Calculated properties

CaF2-type NiSi2, +1.2% equibiaxial strain in (001) by MACE-MPA-0 (machine-learned potential) → E_strained − E_unstrained 2.205 meV per atom, mean in-plane stress σ_∥ (positive = tensile) 2.161 GPa